Computed values

HSE gives a nearest-neighbor V<sub>Si</sub>–S<sub>Si</sub> pair in 3C-SiC (in the lowest-energy configuration along its migration path) (remark: not checked against measurements) a ΔV<sub>rel</sub> (q = +1, E<sub>F</sub> = E<sub>V</sub>) of -9.4 Å3 and a relaxation volume for q = +1, E<sub>F</sub> at the CBM of -9.8 Å3. HISS gives silicon dangling bond with two Si neighbors and one O neighbor, near the interface between Si(001) and HfSiO<sub>4</sub> (0.7 Å into the Si from interface 1, the upper (001) face of Si against HfSiO4, total charge 0, reaction: Si-H + HCl → Si-Cl + H2) (remark: one path at one site in one model; the products have a lower arrangement; not checked against measurements) an E<sub>FS</sub> relative to isolated neutral passivated site + HCl(g) of 0.37 eV. HSE gives Ge on Al's site next to Zr on Al's site in wurtzite AlN (P63mc) (charge +1, spin 1/2, about Cs symmetry, nucleus: Ge with 4 N at 1.85 to 1.89 Å, part of the defect, 3.35 Å from the atom with the most spin) (remark: this charge is never the stable one; the isotropic part lacks core polarization) a ⁷³Ge Fermi contact hyperfine interaction of -42.6 MHz and a ⁷³Ge axial hyperfine parameter b (defined by A∥ = a + 2b) of -1.11 MHz. HSE predicts that a Si DB backed by three C atoms near the 4H-SiC(0001)/Al<sub>2</sub>O<sub>3</sub> interface (0.9 Å into the 4H-SiC from interface 1, the Si face, (0001), of 4H-SiC against Al2O3, total charge -1, reaction: among the atoms of Si-H + H in a bond of the channel, a step that breaks C-H, Si-H, O-Al and Al-O and forms Si-C, Si-H, O-Al, Al-O, Al-H, Al-O, O-Al and Al-H) (remark: one path at one site in one model; a more direct path may be much lower; more than one step, with one saddle converged; not checked against measurements) has an energy of the transition state relative to the neutral dangling bond alone, H2 in the gas and an electron at the conduction edge of 4H-SiC of 2.41 eV. RPBE//rev-vdW-DF2 predicts that the reaction cyclo[CH(SiCl3)CHCHCHCH]* → (Cp)* + SiCl3* on Sc/Si-terminated ScSi(010) (axes c < a < b) (remark: no saddle was found on the path) has an activation energy along the proposed path, from the adsorbed reactant of 0.00 eV and an apparent barrier along the proposed path, referenced to the gas-phase reactant of -0.27 eV. r²SCAN gives chromium at the Σ3 (110) twist boundary in body-centered cubic molybdenum (A = 0.84 nm² per solute) (remark: not checked against measurements) a surface segregation energy from a substitutional site in bulk Mo, solute at its most stable site on either fracture surface (negative if bound) of -0.36 eV. DD-PBE0 on HSE06 geometries predicts that a nearest-neighbor O<sub>N</sub>–Al<sub>Si</sub> pair in Si<sub>2</sub>N<sub>2</sub>O (Cmc2<sub>1</sub>) (charge +1, spin 1/2, about C1 symmetry, nucleus: Si with 1 O at 1.60 Å and 3 N at 1.70 to 1.76 Å, 1.76 Å from the atom with the most spin) has a Voronoi spin population of the atom of -0.006 electrons. HSE predicts that an O vacancy near the interface of SiO2 on the polar faces of 4H-SiC (model 3) (1.1 Å into the amorphous SiO2 from interface 1, the Si face, (0001), of 4H-SiC against SiO2, at a site bonded to 2 Si) (remark: one site in one model; this method missed its lab check) has an ε(+2/0) − E<sub>VBM</sub>, 4H-SiC of 0.66 eV, an energy of the 4H-SiC CBM above the +2/0 transition level of 2.48 eV, a thermodynamic transition level ε(+2/0) relative to the valence band maximum of amorphous SiO<sub>2</sub> of 3.21 eV and a trap level (+2/0) below E<sub>C</sub> of a-SiO<sub>2</sub> of 4.26 eV. optB88-vdW//rev-vdW-DF2 gives the decomposition of adsorbed Mo(C<sub>6</sub>H<sub>6</sub>)<sub>2</sub> to adsorbed Mo(C<sub>6</sub>H<sub>6</sub>) and C<sub>6</sub>H<sub>6</sub> over the Mo/N-terminated (001) surface of β-Mo<sub>2</sub>N (remark: the same calculation in rev-vdW-DF2 missed its lab check; an adsorbed state has a lower form, perhaps behind a barrier; the path may rise further; a lower path, on which other bonds change too, may exist; only an estimate, as no saddle converged) an E<sub>TS</sub> − E<sub>IS</sub>, with the adsorbed reactant as initial state of 1.20 eV. LAK on r²SCAN+rVV10 geometries predicts that Re-doped 2H-MoSe<sub>2</sub> (P63/mmc) with 4.17% of Mo sites substituted (6.7×10²⁰ cm⁻³) (layered bulk, neutral dopants in a periodic supercell, undoped r2SCAN+rVV10 lattice parameters, without SOC) (remark: not checked against measurements) has a Re character of the CBM of 7.8 % and a conduction band edge spin splitting (minority minus majority) of 0.025 eV. r²SCAN predicts that an O atom (bonded to 4 In; 3.27 Å from the defect) at an O vacancy (charge 0; the missing O was bonded to 4 In; nearest metals In at 1.9 Å, In at 2.1 Å, In at 2.3 Å, In at 2.8 Å and In at 3.9 Å) in non-crystalline In<sub>2</sub>O<sub>3</sub> (remark: not checked against measurements; a learned potential made the glass; the structure isn't a minimum in HSE06; it may ionize in a larger cell; with the core hole its sign may differ) has an initial-state O 1s core-level binding energy shift relative to the O average in the defect-free film of -0.38 eV and an initial-state chemical shift of the O 1s XPS binding energy from the same atom's defect-free value of -0.13 eV. r²SCAN with semicore states predicts that a Zn atom (bonded to 4 O at 1.92 to 1.98 Å) in amorphous In-Zn-O with In:Zn = 1:5 (pristine structure from quench run 4) (remark: such values missed their lab check; a learned potential made the glass; the sign means little, as η is near 1) has a ⁶⁷Zn C_Q of 19.9 MHz.